Calculated properties

| Crystal | Space group | System | Method | Result | observed |
|---|---|---|---|---|---|
| RbYCdO3 | Cmcm | - | r2SCAN+rVV10 | density 4.93 g/cm³; signed distance to the hull of all other phases (positive above) 174 meV/atom; E_coh per atom 4.79 eV atom⁻¹ | - |
| cubic double perovskite NbAlSr2O6 | - | - | r2SCAN | density 5.50 g/cm³; signed distance to the hull of all other phases (positive above) -49 meV/atom; E_coh per atom 6.36 eV atom⁻¹ | - |
| Al2Pt2Y | P4/nmm, #129 | - | PBE | density 9.57 g/cm³; signed distance to the hull of all other phases (positive above) -7 meV/atom; E_coh per atom 5.54 eV atom⁻¹; Fermi-level density of states 0.65 per eV per atom | - |
| GaGeTe | R-3m | - | r2SCAN+rVV10 | density 5.39 g/cm³; signed distance to the hull of all other phases (positive above) -1 meV/atom; E_coh per atom 3.48 eV atom⁻¹ | density = 5.3 g/cm³ (rhombohedral, directly measured, below X-ray density) |
| Cu2ScLi5 | P4/mmm, #123 | - | PBE | density 2.48 g/cm³; signed distance to the hull of all other phases (positive above) 29 meV/atom; E_coh per atom 2.47 eV atom⁻¹; Fermi-level density of states 0.54 per eV per atom | - |
| VP2O7 | P1, #1 | - | r2SCAN+U | density 3.49 g/cm³; signed distance to the hull of all other phases (positive above) 196 meV/atom | - |
| MnKCl3 | Pnma, #62 | - | r2SCAN+U | density 2.70 g/cm³; signed distance to the hull of all other phases (positive above) -17 meV/atom | MnKCl3 (tetragonal perovskite): density = 2.67 g/cm³ (flotation in toluene) |
| Be3Ni2Y | P6/mmm, #191 | - | r2SCAN | density 5.29 g/cm³; signed distance to the hull of all other phases (positive above) 32 meV/atom; E_coh per atom 4.47 eV atom⁻¹; Fermi-level density of states 0.42 per eV per atom | - |
| Cu2NiC3N3 | Cmc2_1, #36 | - | r2SCAN | density 4.21 g/cm³; signed distance to the hull of all other phases (positive above) 438 meV/atom; E_coh per atom 5.09 eV atom⁻¹ | - |
| Bi2SnOsSc4 | P4/mmm, #123 | - | r2SCAN | density 8.33 g/cm³; signed distance to the hull of all other phases (positive above) 232 meV/atom; E_coh per atom 4.51 eV atom⁻¹; Fermi-level density of states 0.41 per eV per atom | - |
| Ti2O(PO4)2 | I4/m | - | r2SCAN | density 2.20 g/cm³; signed distance to the hull of all other phases (positive above) 25 meV/atom; E_coh per atom 6.03 eV atom⁻¹ | - |
| SrMn2SiAs | P4/mmm | - | r2SCAN | density 4.89 g/cm³; signed distance to the hull of all other phases (positive above) 101 meV/atom; E_coh per atom 3.84 eV atom⁻¹; Fermi-level density of states 0.12 per eV per atom | - |
| CaSrLi2H6 | R32, #155 | - | r2SCAN+rVV10 | density 2.39 g/cm³; signed distance to the hull of all other phases (positive above) 20 meV/atom; E_coh per atom 2.74 eV atom⁻¹ | - |
| ScH3 | P63/mmc | - | r2SCAN | density 2.70 g/cm³; signed distance to the hull of all other phases (positive above) 7 meV/atom; Fermi-level density of states 0.05 per eV per atom | - |
| RbSbO2 | C2/c, #15 | - | PBEsol | density 4.79 g/cm³ | - |
| Ir3LaSi2 | Imma, #74 | - | r2SCAN | density 12.84 g/cm³; E_coh per atom 6.81 eV atom⁻¹; Fermi-level density of states 0.21 per eV per atom | - |
| Zr5Sc2O13 | Cm, #8 | - | PBE | density 4.36 g/cm³; E_coh per atom 7.39 eV atom⁻¹ | Zr5Sc2O13 (R-3): density = 5.42 g/cm³ |
| Co4Fe | P6_3/mmc, #194 | - | r2SCAN | density 8.77 g/cm³; signed distance to the hull of all other phases (positive above) 107 meV/atom; E_coh per atom 4.70 eV atom⁻¹; Fermi-level density of states 0.61 per eV per atom | - |
| OsTaLiSi | F-43m, #216 | - | PBE | density 12.04 g/cm³; signed distance to the hull of all other phases (positive above) -44 meV/atom; E_coh per atom 6.14 eV atom⁻¹ | - |
| WPb2O5 | Cc, #9 | - | r2SCAN | density 9.29 g/cm³; E_coh per atom 5.34 eV atom⁻¹ | - |
| Pt2NdB | P6_222, #180 | - | PBE | density 13.02 g/cm³; signed distance to the hull of all other phases (positive above) -61 meV/atom; Fermi-level density of states 0.27 per eV per atom | - |
| Zn2PtLa | Pnma, #62 | no spin | r2SCAN | density 9.66 g/cm³; E_coh per atom 3.87 eV atom⁻¹; Fermi-level density of states 0.428 per eV per atom | - |
| AlLaCaO4 | I4mm, #107 | - | r2SCAN | density 5.30 g/cm³; signed distance to the hull of all other phases (positive above) 29 meV/atom; E_coh per atom 6.47 eV atom⁻¹ | - |
| TaMg2N3 | P3_1, #144 | - | r2SCAN | density 7.23 g/cm³; E_coh per atom 5.60 eV atom⁻¹ | - |